DFT results

hexagonal AlBEuO$_4$ (No. 174) | HSE06 | electronic band gap at the HSE06 level 2.67 eV
monoclinic C$_2$F$_2$O$_6$Pb$_3$ (No. 5) | HSE06 | theoretical minimum direct band gap 5.26 eV